First-principles data

At the DFT (LDA) level, trigonal Si3Ge2Sn in P3m1 shows a theoretical energy separation between the highest filled and lowest empty states of 0.000 eV.